Q: What does r²SCAN+rVV10+SOC give for C8H8I4 (P2_1/c, #14)?
A: The computed band gap is 2.55 eV.

Task: estimate the MACE-MPA-0 (machine-learned potential) result for Ti4NbN5 (I4/mmm, #139).
Answer: lowest optical phonon at the zone centre (negative if imaginary) 88.71 cm⁻¹

Task: estimate the HISS result for HfZr2VN4 (C2) (no spin).
Answer: density of states within about 0.4 eV of the Fermi level 0.221 states/eV per atom and energy relative to the ferromagnetic start 1704 meV per V atom

Task: estimate the vdW-DF3-opt1 result for Tl2LiAgBr2Cl2 (Pmm2).
Answer: computed smallest direct gap 2.406 eV

Q: What does DD-r²SCANH give for C6Cl2N2S4 (P2_1/c, #14)?
A: The computed band gap is 1.75 eV.

Q: What does DFT (r2SCAN) give for body-centered cubic niobium?
A: The lattice constant a is 3.302 Å, the density is 8.573 g/cm³, the mean distance to the nearest neighbour is 2.859 Å and the shortest distance from Nb to another atom is 2.859 Å.
Experiment gives it a = 3.301 Å (bcc, 298 K) and a density of 8.57 g/cm³ (bc cubic, 293 K).

Task: estimate the revTPSS result for TlAu2PO4 (I-42m, #121) (remark: doubtful: it includes the strain energy of another functional's geometry).
Answer: energy of formation -0.82 eV/atom

Task: estimate the DFT (r2SCAN) result for TiCrSb (Pnma, #62) (constrained to the ZrCrSb lattice) (remark: doubtful).
Answer: net moment 0.00 μB/atom